Simulation summary

We ran DFT (PBEsol) on ordered Hg₀.₅Cd₀.₅S [P6₃mc, no. 186] (+0.75% shear, axes [0001] and [112̄0]) and found that its mean distance to the nearest neighbour is 2.534 Å, its shortest distance from S to its first shell of neighbours is 2.528 Å and its longest distance from S to its first shell of neighbours is 2.549 Å. When ordered In₀.₅Ga₀.₅As₀.₅P₀.₅ [Cm, no. 8] (-3% biaxial strain parallel to (010), zero out-of-plane strain) is calculated with DFT (PBEsol), the mean distance to the nearest neighbour is 2.388 Å, the shortest distance from Ga to its first shell of neighbours is 2.305 Å and the longest distance from Ga to its first shell of neighbours is 2.456 Å. We ran DFT (PBE) on tetragonal MoO₂ (uniaxially strained by +3.6% along [001], zero transverse strain) and found that its mean distance to the nearest neighbour is 2.025 Å, its shortest distance from Mo to its first shell of neighbours is 2.025 Å and its longest distance from Mo to its first shell of neighbours is 2.090 Å. When ordered Ge₀.₅Si₀.₅O₂ [P2₁, no. 4] (+2.25% shear, axes [001] and [010]) is calculated with DFT (PBE), the mean distance to the nearest neighbour is 1.672 Å, the shortest distance from Ge to its first shell of neighbours is 1.754 Å and the longest distance from Ge to its first shell of neighbours is 1.771 Å. When ZrTeO5 [Pmn21] (on the lattice of ZrWO5) is calculated with DFT (PBEsol), the mean distance to the nearest neighbour is 1.921 Å and the mean distance from the Te site to its 6 nearest neighbours is 1.938 Å. We ran DFT (PBEsol) on ScIn3Al2N6 [P3m1] (+4.5% uniaxial strain along [0001], other dimensions held) and found that its mean distance to the nearest neighbour is 2.038 Å, its shortest distance from In to its first shell of neighbours is 2.133 Å and its longest distance from In to its first shell of neighbours is 2.256 Å. We ran DFT (PBE) on an atomically thin sheet of ordered In₀.₇₅Ga₀.₂₅Te (using the In₃GaSe₄ cell parameters) and found that its mean distance to the nearest neighbour is 2.718 Å, its height between the outermost atoms is 5.948 Å and its mean distance from the Te site to its 3 nearest neighbours is 2.773 Å. When MoSiC₂ [P3m1, no. 156] (+3% biaxial strain parallel to (101̄0), zero out-of-plane strain) is calculated with DFT (r2SCAN), the mean distance to the nearest neighbour is 1.966 Å, the shortest distance from Si to its first shell of neighbours is 1.903 Å and the longest distance from Si to its first shell of neighbours is 2.006 Å.